Calculated properties

[r²SCAN] beta-CuNa2P2O7: modulus of elasticity in shear = 27.3 GPa, elastic modulus = 68.9 GPa, Poisson's ratio ν = 0.26, ρ = 3.09 g/cm³, K = 46.6 GPa, universal elastic anisotropy (AU) = 1.0
[r²SCAN] Al2Pd8Se (#123): modulus of elasticity in shear = 59.2 GPa, elastic modulus = 158 GPa, Poisson's ratio ν = 0.34, ρ = 9.76 g/cm³, K = 164 GPa, universal elastic anisotropy (AU) = 0.52
[r²SCAN] Fe2Zr2Hf3 (#12): modulus of elasticity in shear = 46.1 GPa, elastic modulus = 122 GPa, Poisson's ratio ν = 0.32, ρ = 10.3 g/cm³, K = 110 GPa, universal elastic anisotropy (AU) = 0.36
[r²SCAN] ordered Ti2Ge0.5Si0.5C (#187): modulus of elasticity in shear = 121 GPa, elastic modulus = 294 GPa, Poisson's ratio ν = 0.21, ρ = 5.02 g/cm³, K = 170 GPa, universal elastic anisotropy (AU) = 0.07
[r2SCAN+rVV10] Cu3FrS2 (#164): modulus of elasticity in shear = 9.5 GPa, elastic modulus = 24.7 GPa, Poisson's ratio ν = 0.31, ρ = 4.85 g/cm³, K = 20.5 GPa, universal elastic anisotropy (AU) = 8.3
[r2SCAN+rVV10] RuSrGe (#129): modulus of elasticity in shear = 35.9 GPa, elastic modulus = 87.7 GPa, Poisson's ratio ν = 0.22, ρ = 6.36 g/cm³, K = 43.1 GPa, universal elastic anisotropy (AU) = 2.0
[r²SCAN] Ga4ZnRh (#140): modulus of elasticity in shear = 22.7 GPa, elastic modulus = 63.4 GPa, Poisson's ratio ν = 0.39, ρ = 7.63 g/cm³, K = 98.7 GPa, universal elastic anisotropy (AU) = 3.1
[r2SCAN+U] FeB4O7 (#11): modulus of elasticity in shear = 122 GPa, elastic modulus = 310 GPa, Poisson's ratio ν = 0.27, ρ = 3.79 g/cm³, K = 228 GPa, universal elastic anisotropy (AU) = 0.23
[r²SCAN] BaY2PtO5 (P4/mbm): modulus of elasticity in shear = 66.9 GPa, elastic modulus = 175 GPa, Poisson's ratio ν = 0.31, ρ = 7.78 g/cm³, K = 149 GPa, universal elastic anisotropy (AU) = 0.32
[r2SCAN+U] Ni7UO16B4 (#58): modulus of elasticity in shear = 85.8 GPa, elastic modulus = 222 GPa, Poisson's ratio ν = 0.29, ρ = 5.89 g/cm³, K = 178 GPa, universal elastic anisotropy (AU) = 0.10
[r2SCAN+rVV10] Y3SbS (#63): modulus of elasticity in shear = 41.5 GPa, elastic modulus = 106 GPa, Poisson's ratio ν = 0.27, ρ = 5.46 g/cm³, K = 75.7 GPa, universal elastic anisotropy (AU) = 0.71
[r2SCAN+rVV10] MnCuSb2Se5 (#36): modulus of elasticity in shear = 15.3 GPa, elastic modulus = 39.0 GPa, Poisson's ratio ν = 0.27, ρ = 5.85 g/cm³, K = 24.8 GPa, universal elastic anisotropy (AU) = 0.80
[r²SCAN] Li8Pb3 (R-3m): modulus of elasticity in shear = 22.0 GPa, elastic modulus = 52.0 GPa, Poisson's ratio ν = 0.18, ρ = 5.41 g/cm³, K = 27.3 GPa, universal elastic anisotropy (AU) = 3.0
[r²SCAN] AlPt2Ba (#59): modulus of elasticity in shear = 25.0 GPa, elastic modulus = 66.7 GPa, Poisson's ratio ν = 0.34, ρ = 9.68 g/cm³, K = 67.2 GPa, universal elastic anisotropy (AU) = 1.0
[r²SCAN] BaGeB2Se6 (#1): modulus of elasticity in shear = 22.3 GPa, elastic modulus = 56.1 GPa, Poisson's ratio ν = 0.26, ρ = 5.02 g/cm³, K = 37.9 GPa, universal elastic anisotropy (AU) = 1.7
[r²SCAN] La2Cu4Zn5 (Fmmm): modulus of elasticity in shear = 38.0 GPa, elastic modulus = 99.6 GPa, Poisson's ratio ν = 0.31, ρ = 7.38 g/cm³, K = 87.3 GPa, universal elastic anisotropy (AU) = 0.18
[r²SCAN] RhFeYSi2 (#119): modulus of elasticity in shear = 79.9 GPa, elastic modulus = 200 GPa, Poisson's ratio ν = 0.25, ρ = 6.40 g/cm³, K = 133 GPa, universal elastic anisotropy (AU) = 0.16
[r²SCAN] Zr9YO20 (#1): modulus of elasticity in shear = 61.6 GPa, elastic modulus = 165 GPa, Poisson's ratio ν = 0.34, ρ = 5.90 g/cm³, K = 152 GPa, universal elastic anisotropy (AU) = 4.3
[r²SCAN] Sc3Al (P63/mmc): modulus of elasticity in shear = 46.3 GPa, elastic modulus = 113 GPa, Poisson's ratio ν = 0.22, ρ = 3.07 g/cm³, K = 67.5 GPa, universal elastic anisotropy (AU) = 0.02
[r2SCAN+rVV10] Sn2Ba5P6 (#55): modulus of elasticity in shear = 24.2 GPa, elastic modulus = 61.1 GPa, Poisson's ratio ν = 0.26, ρ = 4.67 g/cm³, K = 42.8 GPa, universal elastic anisotropy (AU) = 0.32
[r²SCAN] IrNi3Ge4 (#6): modulus of elasticity in shear = 74.5 GPa, elastic modulus = 194 GPa, Poisson's ratio ν = 0.30, ρ = 9.82 g/cm³, K = 159 GPa, universal elastic anisotropy (AU) = 1.1
[r²SCAN] GaNbSi (#63): modulus of elasticity in shear = 113 GPa, elastic modulus = 274 GPa, Poisson's ratio ν = 0.21, ρ = 6.85 g/cm³, K = 158 GPa, universal elastic anisotropy (AU) = 0.28
[r²SCAN] Er2Co3Si5 (C2/c): modulus of elasticity in shear = 94.4 GPa, elastic modulus = 235 GPa, Poisson's ratio ν = 0.24, ρ = 7.54 g/cm³, K = 152 GPa, universal elastic anisotropy (AU) = 0.15
[r²SCAN] CuSi2P3 (#44): modulus of elasticity in shear = 63.6 GPa, elastic modulus = 159 GPa, Poisson's ratio ν = 0.25, ρ = 3.30 g/cm³, K = 106 GPa, universal elastic anisotropy (AU) = 0.53